Task: estimate the DFT (r2SCAN) result for Cu2SbSe4 in P-42m.
Answer: imaginary dielectric function ε2 (interband only) at 3 eV 5.0 and imaginary dielectric function ε2 (interband only) at 5 eV 7.0

Q: What does r2SCAN+rVV10 give for La2SbSe in R-3m?
A: The bulk modulus B is 65 GPa.

Q: What does DFT (r2SCAN) give for the 193Ir Mössbauer spectrum of Ta2MnFeIr2Zn2 in P-4m2?
A: The average isomer shift relative to Ir metal is 1.04 mm/s.

Q: What does DFT (r2SCAN) give for BaCu2Sn in P6_3/mmc?
A: The shortest Cu–Sn distance is 2.62 Å and the shortest Ba–Cu distance is 3.19 Å.

Q: What does r2SCAN+U give for Na7Co2O6 in Cc?
A: The ΔHf is -1.5 eV/atom.

Q: What does DFT (r2SCAN) give for Ca3Ga3O14SbSi2 in P321?
A: The electron effective mass in the ab plane is 0.48 m₀ and the electron effective mass along [001] is 0.47 m₀.

Q: What does hybrid DFT (HSE06) give for BaCu4O17P4V in P42_12?
A: The computed smallest direct band-gap energy Eg,dir is 3.36 eV.

Task: estimate the r2SCAN+rVV10 result for the 151Eu Mössbauer resonance in BiEuNa3Sb2Sr2 in Amm2.
Answer: Eu Mössbauer shift δ (w.r.t. EuF3) -11.8 mm/s, e²qQ for Eu 13.64 mm/s, electric field gradient Vzz at Eu 10.9 ×10²¹ V/m² and asymmetry parameter η of the Eu EFG tensor 0.00

Task: estimate the r2SCAN+rVV10 result for BaLaAgTe3 in P21/m.
Answer: hull distance 24 meV per atom, energy of cohesion 4.39 eV/atom, ρ 5.96 g/cc and formation enthalpy with spin-orbit coupling -1.531 eV/atom

Task: estimate the DFT (r2SCAN) result for RbTlSnF6 in P-31c.
Answer: shortest Sn–F distance 1.98 Å, shortest Tl–F distance 2.78 Å and shortest Rb–F distance 2.88 Å

Q: What does r2SCAN+rVV10 shifted to the HSE06 gap give for CsHfSe2F in P21/m?
A: The static index of refraction (electronic only) is 2.28, the optical permittivity ε_opt is 5.19, the refractive index n (λ = 589 nm) is 2.53, the Δn (long-wavelength limit) is 0.500, the Δn(589 nm) is 0.854 and the direct absorption onset at α = 1 μm⁻¹ is 2.49 eV.

Q: What does r2SCAN+rVV10 give for As3Ba2Sr3 in P6_3/mcm?
A: The plasma energy is 0.73 eV, the RMS Fermi velocity is 2.61 ×10⁵ m/s, the λ × ρ0 is 261 ×10⁻¹⁶ Ω m², the minimum plasma frequency is 0.52 eV, the largest principal plasma frequency is 1.03 eV and the resistivity–mean free path product along the best axis is 150 ×10⁻¹⁶ Ω m².

Task: estimate the DFT (r2SCAN) result for CaGaP in Pnma (remark: metallic, and in good metals electrons carry most of the heat).
Answer: K/μ 1.57, longitudinal sound velocity 5.49 km/s, vt 3.22 km/s, mean sound velocity vm 3.57 km/s, Debye characteristic temperature 381 K and minimum lattice thermal conductivity κ_min 0.85 W/mK

Task: estimate the DFT (r2SCAN) result for P2Pt2SrY in P-3m1.
Answer: imaginary dielectric function ε2 (interband only) at 0.5 eV 18, imaginary dielectric function ε2 (interband only) at 0.75 eV 11, imaginary dielectric function ε2 (interband only) at 1 eV 30, imaginary dielectric function ε2 (interband only) at 1.25 eV 34, imaginary dielectric function ε2 (interband only) at 1.5 eV 13 and imaginary dielectric function ε2 (interband only) at 2 eV 7.8

Q: What does r2SCAN+rVV10 give for Y4CuTe2Se in P2/m?
A: The plasma energy is 2.59 eV, the RMS Fermi velocity is 3.27 ×10⁵ m/s, the λ × ρ0 is 26.5 ×10⁻¹⁶ Ω m², the minimum plasma frequency is 2.21 eV, the largest principal plasma frequency is 2.82 eV and the resistivity–mean free path product along the best axis is 22.7 ×10⁻¹⁶ Ω m².

Q: What does DFT (r2SCAN) give for Ba2GeIn3 in Cm?
A: The bulk modulus B is 34 GPa.